Simulation summary

amorphous In-Ga oxide (In:Ga = 3:1), O atom (bonded to 4 In; 3.13 Å from the defect) at an O vacancy (charge +2; the missing O was bonded to 3 In and 1 Ga; nearest metals In at 2.1 Å, Ga at 2.4 Å, In at 2.5 Å, In at 2.7 Å and Ga at 3.3 Å)
functional: r²SCAN
remark: such values missed their lab check; a learned potential made the glass
¹⁷O quadrupolar coupling constant C_Q: -2.97 MHz
EFG asymmetry parameter η: 0.47

amorphous GaZnO_x (Ga/Zn = 1/2), O atom (bonded to 3 Ga; 2.82 Å from the defect) at an O vacancy holding one H (charge +1; as H on metal; the missing O was bonded to 2 Ga and 1 Zn; nearest metals Ga at 2.1 Å, Zn at 2.3 Å, Ga at 2.4 Å, Ga at 3.0 Å and Zn at 3.2 Å)
functional: HSE06 on r²SCAN geometries
remark: such values missed their lab check; a learned potential made the glass; includes a lasting rearrangement of the glass
¹⁷O quadrupolar coupling constant C_Q: 6.40 MHz

amorphous GaZnO_x (Ga/Zn = 2/1), O atom (bonded to 2 Ga and 1 Zn; 2.82 Å from the defect) at an O vacancy holding one H (charge +1; as H on metal; the missing O was bonded to 2 Ga and 1 Zn; nearest metals Zn at 1.9 Å, Ga at 2.0 Å, Ga at 2.5 Å, Ga at 3.1 Å and Ga at 3.2 Å)
functional: LAK on r²SCAN geometries
remark: such values missed their lab check; a learned potential made the glass
¹⁷O quadrupolar coupling constant C_Q: 5.25 MHz

amorphous In-Ga-Zn-O (In:Ga:Zn = 2:1:3), O atom (bonded to 2 In and 2 Zn; 3.37 Å from the defect) at an O vacancy holding two H (charge 0; as two H on metals; the missing O was bonded to 4 In; nearest metals In at 2.2 Å, In at 2.3 Å, In at 2.4 Å, In at 2.8 Å and Zn at 3.0 Å)
functional: HSE06 on r²SCAN geometries
remark: such values missed their lab check; a learned potential made the glass; the sign means little, as η is near 1
¹⁷O quadrupolar coupling constant C_Q: -1.65 MHz

amorphous GaZnO_x (Ga/Zn = 5/1), O atom (bonded to 3 Ga; 3.00 Å from the defect) at an O vacancy (charge 0; the missing O was bonded to 3 Ga; nearest metals Ga at 1.5 Å, Ga at 1.6 Å, Ga at 2.2 Å, Ga at 3.1 Å and Zn at 3.5 Å)
functional: r²SCAN
remark: such values missed their lab check; a learned potential made the glass
¹⁷O quadrupolar coupling constant C_Q: 3.83 MHz
EFG asymmetry parameter η: 0.51

amorphous InGaO_x (In/Ga = 1/2), O atom (bonded to 1 In and 2 Ga; 3.94 Å from the defect) at an O vacancy holding two H (charge 0; as two H on metals; the missing O was bonded to 1 In and 2 Ga; nearest metals Ga at 2.0 Å, Ga at 2.2 Å, In at 2.3 Å, Ga at 2.8 Å and Ga at 3.5 Å)
functional: HSE06 on r²SCAN geometries
remark: such values missed their lab check; a learned potential made the glass
¹⁷O quadrupolar coupling constant C_Q: 4.50 MHz

amorphous InGaO_x (In/Ga = 1/1), O atom (bonded to 2 Ga; 2.94 Å from the defect) at interstitial H (charge +1; as a hydroxyl; nearest metals In at 2.5 Å, In at 2.6 Å, In at 2.7 Å, Ga at 2.8 Å and Ga at 2.8 Å)
functional: r²SCAN
remark: such values missed their lab check; a learned potential made the glass; includes a lasting rearrangement of the glass
¹⁷O quadrupolar coupling constant C_Q: -5.57 MHz
EFG asymmetry parameter η: 0.62

amorphous InZnO_x (In/Zn = 5/1), O atom (bonded to 2 In and 1 Zn; to 3 In and 1 Zn without the defect; 2.15 Å from the defect) at an O vacancy (charge +2; the missing O was bonded to 2 In and 1 Zn; nearest metals Zn at 2.1 Å, In at 2.5 Å, In at 2.5 Å, Zn at 2.6 Å and In at 3.4 Å)
functional: r²SCAN
remark: such values missed their lab check; a learned potential made the glass; the sign means little, as η is near 1
¹⁷O quadrupolar coupling constant C_Q: -3.41 MHz
EFG asymmetry parameter η: 0.93

amorphous In-Ga-Zn-O (In:Ga:Zn = 1:3:6), O atom (bonded to 4 Zn at 1.92 to 2.32 Å), pristine structure from quench run 8
functional: HSE06 on r²SCAN geometries
remark: such values missed their lab check; a learned potential made the glass
¹⁷O quadrupolar coupling constant C_Q: 2.44 MHz

amorphous InZnO_x (In/Zn = 2/1), O atom (bonded to 4 In at 2.05 to 2.45 Å), pristine structure from quench run 3
functional: HSE06 on r²SCAN geometries
remark: such values missed their lab check; a learned potential made the glass
¹⁷O quadrupolar coupling constant C_Q: -2.78 MHz

amorphous In-Ga-Zn-O (In:Ga:Zn = 10:1:1), O atom (bonded to 4 In; 3.23 Å from the defect) at an O vacancy holding two H (charge 0; as two H on metals; the missing O was bonded to 3 In and 1 Ga; nearest metals Ga at 1.8 Å, In at 2.3 Å, In at 2.4 Å, In at 2.5 Å and In at 3.6 Å)
functional: HSE06 on r²SCAN geometries
remark: such values missed their lab check; a learned potential made the glass; includes a lasting rearrangement of the glass
¹⁷O quadrupolar coupling constant C_Q: -0.94 MHz

amorphous In-Ga-Zn-O (In:Ga:Zn = 1:1:2), O atom (bonded to 2 Ga and 1 Zn; 2.84 Å from the defect) at interstitial H (charge +1; as a hydroxyl; nearest metals Ga at 2.5 Å, Zn at 2.6 Å, Ga at 2.7 Å, In at 2.7 Å and In at 2.8 Å)
functional: r²SCAN
remark: such values missed their lab check; a learned potential made the glass; includes a lasting rearrangement of the glass
¹⁷O quadrupolar coupling constant C_Q: 5.09 MHz
EFG asymmetry parameter η: 0.78